O<sub>3</sub>SbTl (space group No. 163) / optB86b-vdW / formation energy -1.3 eV/atom
AcVO4 (space group I41/amd) / r²SCAN / formation energy -3.3 eV/atom
BBe<sub>2</sub>CuS<sub>4</sub> (space group No. 26) / r²SCAN / formation energy -0.8 eV/atom
NASICON-type O<sub>12</sub>P<sub>3</sub>RbTi<sub>2</sub> / r²SCAN+rVV10 / formation energy -2.8 eV/atom
ZrBr4 (space group P2/c) / r²SCAN+rVV10 / formation energy -1.6 eV/atom [experiment: ZrBr4 (cubic, Pa-3): formation enthalpy -759.8 kJ/mol, or -1.575 eV/atom (298 K)]
lithium hexatitanate (space group No. 12) / HSE06 / formation energy -3.1 eV/atom
PbGeS3 (space group Pnma) / r²SCAN / formation energy -0.4 eV/atom
I<sub>6</sub>PbTe (space group No. 146) / rev-vdW-DF2 / formation energy -0.3 eV/atom
Hf<sub>4</sub>O<sub>24</sub>P<sub>6</sub>Sr (space group No. 148) / r²SCAN / formation energy -3.1 eV/atom
BaH<sub>3</sub>Ra (space group No. 11) / r²SCAN / formation energy -0.5 eV/atom
PtCdIn (space group R-3m) / PBE / formation energy -0.4 eV/atom
Br<sub>2</sub>FMo (space group No. 12) / rev-vdW-DF2 / formation energy -1.1 eV/atom
Na<sub>2</sub>NiTe<sub>2</sub> (space group No. 36) / r²SCAN / formation energy -0.7 eV/atom
AuBaFTe (space group No. 129) / r²SCAN+rVV10 / formation energy -2.1 eV/atom
Li<sub>5</sub>NaSn<sub>2</sub> (space group No. 123) / r²SCAN / formation energy -0.4 eV/atom
La<sub>3</sub>Se<sub>3</sub>SnSr (space group No. 221) / r²SCAN+rVV10 / formation energy -2.0 eV/atom
FNa<sub>3</sub>Te (space group No. 221) / HSE06+D3 / formation energy -1.9 eV/atom
GdIr4B4 (space group P42/n) / r²SCAN / formation energy -0.6 eV/atom
lithium metathioborate (space group No. 122) / PBEsol / formation energy -0.8 eV/atom
F<sub>6</sub>PbPd (space group No. 148) / r²SCAN+rVV10 / formation energy -1.9 eV/atom
AlAu<sub>7</sub>Cu<sub>2</sub>O<sub>2</sub>Pt (space group No. 156) / r²SCAN+rVV10 / formation energy -0.7 eV/atom
BeGe<sub>2</sub>O<sub>6</sub>Zn (space group No. 21) / r²SCAN / formation energy -1.9 eV/atom
BPS4 (space group I222) / r²SCAN+rVV10 / formation energy -0.4 eV/atom
Li<sub>6</sub>MgO (space group No. 166) / r²SCAN+rVV10 / formation energy -0.7 eV/atom